First-principles data

We ran MACE-MPA-0 (machine-learned potential) on Sc2Ir3Sn2 (R3m, rhombohedral) and found that its shear modulus (Hill average) is 61.61 GPa, its Young's modulus (Hill average) is 161.8 GPa, its elastic constant C11 is 237.8 GPa, its elastic constant C12 is 117.2 GPa, its elastic constant C13 is 91.22 GPa and its elastic constant C33 is 227.8 GPa.
When Cd3ZnS4 (R-3m, rhombohedral) (under 4 GPa) is calculated with HSE06, the calculated band gap is 1.08 eV.
When CdHgSSe (P2221, orthorhombic) is calculated with PBE0 (remark: doubtful: it includes the strain energy of another functional's geometry), the energy relative to the Pmm2 order is -0.009 meV/atom.
We ran LAK on Ti3Co2Au3 (P-62m, hexagonal) (remark: doubtful: it includes the strain energy of another functional's geometry) and found that its formation energy is -0.22 eV/atom.
When sigma-Ta2Al (under biaxial strain of +2.4% in the (110) plane) is calculated with PET-OMAD-S (machine-learned potential), the volume is 17.2 Å³/atom.
We ran MACE-MPA-0 (machine-learned potential) on Mo2TaV3C4 (P-3m1) and found that its formation energy is -0.24 eV/atom.
When CdGd3O (R-3m) is calculated with PBEsol, the volume is 21.7 Å³/atom.
When NdMnOTe2 (C2/m, monoclinic) is calculated with PBEsol, the volume is 20.9 Å³/atom.
We ran LDA on CrIr3 (P63/mmc, hexagonal) (+0.75% [0001] uniaxial strain) and found that its net magnetic moment is 0.00 μB/atom.
When CaIn2SiO6 (Cc, monoclinic) is calculated with r2SCAN, the volume is 13.1 Å³/atom.
We ran vdW-DF2 on Ti3TaAl2C2 (P-3m1, trigonal) (in the unit cell of Hf3TaAl2C2) and found that its density of states within about 0.4 eV of the Fermi level is 0.472 states/eV per atom.
We ran HSE06 on SrIr4P3 (P4/mmm, tetragonal) and found that its density of states within about 0.2 eV of the Fermi level is 0.247 states/eV per atom.